Computed values

W3MoSe2Te6 [P3m1], +2.4% uniaxial strain along [1-100] | rVV10 | strain energy E$_{s}$ 5.295 meV per atom | uniaxial stress (tension positive) 2.757 GPa
C$_{2}$TaTi$_{2}$ [C2/c] | MACE-MPA-0 (machine-learned potential) | bulk modulus B 205 GPa
CdN$_{2}$Si [I$\bar{4}$2d] | r²SCAN | V/N 11.8 Å³ per atom
GeNiPd [P4/nmm], ε_[001] = -1%, uniaxial | HSE | N(E) within ~0.2 eV of E$_{F}$ 0.130 states/eV per atom | strain energy E$_{s}$ 0.919 meV per atom | uniaxial stress (tension positive) -2.258 GPa